Simulation summary

Q: What does transition-state theory on r²SCAN+rVV10 give for the reaction HfCl4 → HfCl4* (between the inhibitors) at a full inhibitor layer of pivalic acid (bound by tBuCOOH → C5H9O2* + ½ H2; 3.8 per nm²), less one molecule per cell, on bare Ru(0001) (1.57 nm² cell, gas at 10 Pa) (remark: not checked against measurements; from a constrained structure, not a true saddle; the inhibitors move aside, over an unknown barrier; the top may be a constrained point on the way into the layer; with estimated vibrations)?
A: The log10 of the pre-exponential factor for the reaction from the adsorbed state in s⁻¹ at 250 °C is 13.0 and the log10 of the forward rate constant from the adsorbed state (s⁻¹) at 250 °C is 7.8.

Task: estimate the transition-state theory on r²SCAN+rVV10 result for the reaction [C5H15N2Si]* + Ru(tmm)(CO)3 → [C5H15N2Si]Ru(tmm)(CO)2* + CO (Ru(tmm)(CO)3 = tricarbonyl(trimethylenemethane)ruthenium) at a full inhibitor layer of tris(dimethylamino)(methyl)silane (bound by SiMe(NMe2)3 + H* → SiC5H15N2* + C2H7N; 1.4 per nm²) on amorphous SiO2 with 4.1 OH per nm² (1.45 nm² cell, gas at 10 Pa) (remark: not checked against measurements; an unconfirmed saddle; one patch of a glass that a learned potential made; the slab has a lower form; with estimated vibrations).
Answer: log10 of the pre-exponential factor for the reaction from the adsorbed state in s⁻¹ at 250 °C 11.9 and log10 of the forward rate constant from the adsorbed state (s⁻¹) at 250 °C -6.9